Crystal & Symmetry & Case & Theory & Remark & Result \\
\hline
amorphous form of InGaZnO$_4$ & - & O atom (neighbours Ga at 1.91 Å (which has 4 O), Ga at 2.01 Å (4 O), Zn at 2.07 Å (5 O), In at 2.16 Å (5 O); 2.56 Å from the defect) at an O vacancy holding one H (charge +1; as H on metal; the missing O was bonded to 3 In and 1 Ga; nearest metals Ga at 1.9 Å, In at 2.2 Å, In at 2.4 Å, In at 2.6 Å and Ga at 3.6 Å) & r²SCAN & not checked against measurements; a learned potential made the glass; without the cell's charged background, about 0.2 eV higher per unit of positive charge; with the core hole its sign may differ & initial-state oxygen 1s core-electron binding energy minus its mean value in the film without defects 0.92 eV; change in the atom's initial-state O 1s binding energy on introducing the defect 0.39 eV \\
isolated neutral Y–Cs diatomic system & - & lowest electronic state found, head-on collision, vs. center-of-mass energy & scalar-relativistic Hartree-Fock & not checked against measurements & internuclear separation at closest approach for E = 1 eV 2.880 Å; internuclear separation at closest approach for E = 3 eV 2.476 Å; internuclear separation at closest approach for E = 10 eV 2.052 Å; internuclear separation at closest approach for E = 30 eV 1.683 Å; internuclear separation at closest approach for E = 100 eV 1.305 Å; internuclear separation at closest approach for E = 300 eV 0.988 Å \\
monoclinic (P21/c) HfO2 with Gd on 12.5% of the cation sites, Ce on 6.25% of the cation sites and compensating vacancies on 3.12% of the O sites & - & stress-free, one quasi-random Hf26Gd4Ce2O62 cell & r²SCAN & not checked against measurements & mean electronic dielectric constant 4.56 \\
gas-phase reaction Fe(C2H4)(CO)4 → Fe(C2H4)(CO)3 + CO & - & - & CCSD(T)//PBE0-D3(BJ) & a ground state's spin is unsure; a large T1 diagnostic & bond dissociation enthalpy (BDE) at 298 K 171.1 kJ/mol \\
CH$_2$F$_2$ on clean α-Al$_2$O$_3$(0001) & - & molecular adsorption, coverage 0.73 nm⁻² & r2SCAN+rVV10 & - & substrate deformation energy E$_{def}$,sub 0.20 eV; adsorbate contribution to the deformation energy 0.17 eV; interaction energy (E$_{int}$) of the distorted fragments, adsorbate and surface -1.32 eV; ΔE$_c$,nl on adsorption (nonlocal dispersion term) -0.17 eV; zero-point energy change upon adsorption (ΔZPE) 0.04 eV; maximum harmonic frequency of the adsorbate 3186 1/cm \\
wurtzite GaN with Zn on 8.33% of the cation sites and Si on 8.33% of the cation sites & - & stress-free, one quasi-random Ga40Zn4Si4N48 cell & r2SCAN+rVV10 & not checked against measurements & electromechanical coupling coefficient k_t² 1.4 % \\
benzene adsorbed on amorphous SiO2 with 2.1 OSiMe3 and 2.1 OH per nm² & - & molecular adsorption, coverage 0.69 nm⁻² & r2SCAN+rVV10 & one small patch, and a learned potential made the glass; the surface is metastable, as it has a lower form & d$_{min}$(C_ads···H_surf), nonbonded 2.30 Å \\
amorphous oxide with a metal composition of In:Ga:Zn = 1:4:1 & - & Ga atom (bonded to 5 O; 2.34 Å from the defect) at an O vacancy holding one H (charge +1; as H on metal; the missing O was bonded to 3 Ga; nearest metals Ga at 1.8 Å, Ga at 2.3 Å, Ga at 2.8 Å, Ga at 3.0 Å and Ga at 3.1 Å) & r²SCAN & not checked against measurements; a learned potential made the glass; without the cell's charged background, about 0.2 eV higher per unit of positive charge; with the core hole its sign may differ & initial-state gallium 1s core-electron binding energy minus its mean value in the film without defects 0.20 eV; change in the atom's initial-state Ga 1s binding energy on introducing the defect 0.15 eV \\
the aqueous equilibrium [Ti(C2H4NO2)(OH)3(H2O)] + C2H5NO2 ⇌ [Ti(C2H4NO2)2(OH)2] + 2 H2O & - & ligand, in any protonation state: glycinate & r2SCAN-D4/SMD//B3LYP-D4 with 12 explicit outer waters & not checked against measurements, and ωB97M-V/SMD's mean absolute error on binding constants is 1.8 log units & logarithm of the equilibrium constant (log_10 K) at 25 °C -3.2 \\
gas-phase dissociation PH2(NHMe) → PH2 + NHMe & - & - & B2GP-PLYP-D3(BJ)//ωB97X-D3(BJ) & not checked against measurements & bond strength (BDE, 0 K) 2.99 eV \\
cobalt disilicide & Fm$\bar{3}$m & random substitution of silicon by phosphorus, 2.9 defects per 100 lattice sites, i.e. 4% of the Si sublattice, static lattice, directionally averaged & LDA + Kubo-Greenwood on PBEsol geometries & not checked against measurements; the extrapolation to zero broadening is over 20% unsure; may be somewhat high, as the method gives the perfect crystal a resistivity too & residual electrical resistivity 2.5 μΩ-cm; residual resistivity per unit defect concentration 0.86 μΩ cm per % of sites \\
amorphous oxide with a metal composition of In:Ga:Zn = 2:1:2 & - & O atom (bonded to 1 In and 3 Zn at 1.91 to 2.15 Å), defect-free, melt-quenched sample 3 & LAK on r2SCAN geometries & such values missed their lab check; a learned potential made the glass; the sign means little, as η is near 1 & ¹⁷O quadrupole coupling C_Q (eQV_zz/h) 2.34 MHz \\
zinc-blende SiGe & F-43m & vacancy of Si next to a vacancy of Si, an ordered alloy, net spin 1 μB at charge +1 and 0 μB at charge 0 & r²SCAN & the same atoms are lower as another defect; it has rearranged away from the named sites; the spin is unsure; may be a broken-symmetry spin state; one charge would lose its carrier to a band & ΔQ (+1/0) 1.58 amu^½ Å; ΔR$_{max}$ between charge states +1 and 0 0.10 Å \\
dissociation of adsorbed CH$_3$CH$_2$C into adsorbed CH$_3$CHC and H on Ni(111) & - & - & optB88-vdW//rev-vdW-DF2 & not checked against measurements & reaction energy with each species adsorbed separately 0.17 eV \\
isolated neutral Ni–Sn diatomic system & - & spin-polarized (unrestricted), lowest state found & scalar-relativistic r2SCAN & spin-contaminated, so the true ground state's may differ & N$_α$ − N$_β$ at R = 2.2 Å 0.00 \\
isolated neutral Cs–Lu diatomic system & - & lowest potential curve found, separated-atom asymptote set to zero & scalar-relativistic ωB97M-V & not checked against measurements & interaction potential at an internuclear distance of 0.4 Å 8376.8 eV; interaction potential at an internuclear distance of 0.45 Å 5763.3 eV; interaction potential at an internuclear distance of 0.5 Å 4099.2 eV; interaction potential at an internuclear distance of 0.6 Å 2230.5 eV; interaction potential at an internuclear distance of 0.7 Å 1270.1 eV; interaction potential at an internuclear distance of 0.8 Å 752.6 eV \\
Si(OEt)4 adsorbed on Mo(110), with half a layer of O in threefold hollows (2×1) & - & coverage 0.89 per nm², intact & r2SCAN+rVV10 & not checked against measurements; at best metastable, as a reacted form is lower in r2SCAN+rVV10 & E$_{ad}$ (negative values indicate attraction to the surface) -1.71 eV \\
amorphous oxide with a metal composition of In:Ga:Zn = 4:1:1 & - & O atom (bonded to 1 Ga and 3 Zn; 3.29 Å from the defect) at an O vacancy (charge +2; the missing O was bonded to 1 In, 1 Ga and 2 Zn; nearest metals In at 2.3 Å, Zn at 2.4 Å, Zn at 2.5 Å, Ga at 3.1 Å and Zn at 3.2 Å) & LAK on r2SCAN geometries & such values missed their lab check; a learned potential made the glass; includes a lasting rearrangement of the glass & ¹⁷O quadrupole coupling C_Q (eQV_zz/h) 1.95 MHz \\
amorphous In-Ga-Zn oxide (In:Ga:Zn = 1:1:4) & - & In atom (neighbours O at 2.08, 2.13, 2.15, 2.17 and 2.32 Å; nearest metal Ga at 3.02 Å; 3.09 Å from the defect) at an O vacancy (charge +1; the missing O was bonded to 2 In and 2 Zn; nearest metals In at 1.7 Å, Zn at 2.0 Å, Zn at 2.3 Å, Ga at 3.0 Å and In at 3.1 Å) & r²SCAN & a learned potential made the glass; this form is never the stable one in HSE06 & s-orbital spin population in the atom's PAW sphere 0.002 electrons; p-orbital spin population in the atom's PAW sphere -0.001 electrons; d spin density integrated over the atom's PAW sphere 0.000 electrons \\
hydroxylated ($\bar{1}$11) surface of monoclinic ZrO$_2$ with 4.5 bridging OH groups per nm² & - & surface O atom (bonded to H and Zr; accepting an H bond from O; 0.8 Å above the adsorbate-free surface's top heavy atom) beside intact adsorbed iPrOH, surface coverage 0.75 nm⁻² & r2SCAN on r2SCAN+rVV10 geometries & a bond of the surface opens & Bader charge on O in the ground state -1.32 e; net Bader charge of the core-ionized oxygen atom, core-hole charge included -0.81 e \\
BN adsorbed on Ru(0001) & - & - & rev-vdW-DF2 & - & shortest B–Ru bond length between adsorbate and surface 2.09 Å; shortest N–Ru bond length between adsorbate and surface 2.13 Å; intra-adsorbate B–N bond length 1.40 Å \\
H-covered Si0.75Ge0.25(001)-2×1, strained to the lattice of Si (−1.0%) & - & reaction PH3(g) + H* → PH2* + H2(g) (exchange with a surface group; the two bonds swap partners) at a surface Si atom, 2.36 nm² cell & rev-vdW-DF2//r2SCAN+rVV10 & not checked against measurements; one random arrangement of the alloy & activation energy from the adsorbed state 2.01 eV; TS energy vs. separated reactants 1.81 eV; E$_a$,rev (from adsorbed products) 2.16 eV; energetic span of the reaction path, desorption included (largest rise from any state to a later one) 2.01 eV \\
2×1 reconstruction of Si(100) with one H at each end of every dimer & - & ordered monolayer of the alkene C14H25F3 (Si-H* + R-CH=CH2 → Si-CH2CH2R*, R = 12,12,12-trifluorododecyl), molecular coverage 3.38 nm⁻², 2 per periodic cell & rev-vdW-DF2 & not checked against measurements & energy change per molecule on reaction of the gas with the uncoated surface (negative if energy is released) -2.38 eV; monolayer formation energy per unit area from the uncoated surface and the gas (negative if favourable) -8.1 eV/nm² \\
W(CO)$_6$ adsorbed at the bare TiN(111) surface terminated by Ti atoms & - & molecular adsorption, coverage 1.08 nm⁻² & r2SCAN+rVV10 & the slab's magnetism is unchecked; the slab's magnetism is probably much exaggerated & shortest bond from adsorbate W to surface Ti 2.67 Å; shortest bond from adsorbate O to surface Ti 2.04 Å; shortest bond from adsorbate C to surface Ti 2.10 Å; largest change in W–C bond distance upon adsorption 0.296 Å; largest change in C–O bond distance upon adsorption 0.269 Å \\
bixbyite diindium trioxide & - & substitutional Ge impurity at the In site next to F at an interstitial site (Ge$_{\mathrm{In}}$–F$_{\mathrm{i}}$), charge +1, spin 1/2, on the In site with 6 O at a mean 2.18 Å, about C1 symmetry, nucleus: O with 1 Ge at 2.00 Å and 3 In at 2.21 to 2.28 Å, 2.38 Å from the atom with the most spin & HSE & a lower, rearranged state exists & isotropic part of the ¹⁷O hyperfine tensor -27.3 MHz; ¹⁷O anisotropic HFCC A$_{aniso}$ (A∥ = A$_{iso}$ + 2A_aniso) -23.1 MHz; nuclear quadrupole coupling constant of ¹⁷O -2.91 MHz; asymmetry parameter η 0.36; atomic spin population (Voronoi partitioning) 0.132 electrons; s-orbital spin population in the atom's PAW sphere 0.004 electrons \\
Rh(acac)2 adsorbed on Si-terminated MnP-type RhSi(011) (axes b < a < c) & - & acac: acetylacetonate & optB88-vdW//rev-vdW-DF2 & the same calculation in rev-vdW-DF2 missed its lab check & ΔE$_{form}$ (ref. Rh(s), CH$_4$(g), H$_2$O(g), H$_2$(g)) 7.53 eV \\
gaseous Ir(iPr-amd) & - & name: (N,N'-diisopropylacetamidinato)iridium & r2SCAN-D4//ωB97X-D3(BJ) & - & E(triplet) − E(singlet) 0.23 eV \\
bare ($\bar{1}$11)-oriented monoclinic HfO$_2$ surface & - & ordered monolayer of the phosphonic acid C2H7O3P (R-PO(OH)2 → RPO3H* + H*, R = ethyl, H* on a surface anion), molecular coverage 2.29 nm⁻², 1 per periodic cell & rev-vdW-DF2 & this kind of calculation missed its lab check; protons moved, so the layer isn't quite the equation's product & height of the monolayer's topmost atom above that of the uncoated surface, excluding hydrogen atoms 3.8 Å \\
dissociative electron ionisation of an isolated RhH(CO) molecule giving neutral Rh(CO), H⁺ and 2 outgoing electrons & - & - & r2SCAN-D4//ωB97X-D3(BJ) & not checked against measurements & thermodynamic energy threshold E$_{thr}$ at 0 K 16.52 eV \\
CuAl & C2/m & 0.2 at.% Al-rich, unit cell with β = 125° & PBEsol + transition-state theory with r2SCAN vibrations & the same calculation in r2SCAN missed its lab check on diffusion in compounds; leaves out a mechanism that could be faster; a lower path may exist & E$_a$(Al, ∥ c, 300 °C) for net transport, non-tracer 1.75 eV; log10 D_Al (cm²/s) at 100 °C, ∥ c, net transport, not tracer -24.5; log10 D_Al (cm²/s) at 300 °C, ∥ c, net transport, not tracer -16.9; log10 D_Al (cm²/s) at 400 °C, ∥ c, net transport, not tracer -14.6 \\
gaseous SiCl2I2⁺ & - & doublet, cation of: dichlorodiiodosilane & ωB97X-D3(BJ) & - & Si–Cl interatomic distance (central atom to ligand) 1.979 Å; Si–I interatomic distance (central atom to ligand) 2.431 Å; angle Cl-Si-Cl 115 °; Cl–Si–I angle 114 °; angle I-Si-I 82 ° \\
electron-induced fragmentation of a free Mo(PF$_3$) molecule into a singly charged molybdenum cation, neutral PF$_3$ and 2 outgoing electrons & - & - & r2SCAN-D4//ωB97X-D3(BJ) & not checked against measurements; a ground state's spin is unsure & thermodynamic energy threshold E$_{thr}$ at 0 K 7.66 eV \\